Q: What does HSE06 on r2SCAN geometries give for Mg_Si at the Si core of the Frank partial bounding an intrinsic stacking fault in silicon carbide (#186) (4H polytype, b = 1/4[0001], line direction ⟨11-20⟩, fault plane (0001), lowest-energy core found, one defect every 12.3 Å along the line) (remark: the same calculation in r2SCAN missed its lab check in Si; the clean core has a lower form, which was corrected for; the core shifts or is rebuilt, so it depends on the defects' spacing)?
A: The binding energy to the dislocation (positive if they attract, Fermi level 0.59 eV above the valence band) is 4.78 eV and the binding energy to the dislocation (positive if they attract, Fermi level 2.27 eV above the valence band) is 2.18 eV.

Task: estimate the r²SCAN result for F_i at the P-terminated core of the 30° Shockley partial in indium phosphide (#216) (Burgers vector 1/6⟨112⟩, line along ⟨110⟩, glide plane (111), core structure: glide set, with its core atoms paired along the line, one defect per 16.7 Å of line) (remark: this method missed its lab check in Si; includes the potential of a charged line, which depends on the cell).
Answer: binding energy to the dislocation (positive if they attract, Fermi level 0.49 eV above the valence band) 0.77 eV and binding energy to the dislocation (positive if they attract, Fermi level 0.99 eV above the valence band) 0.77 eV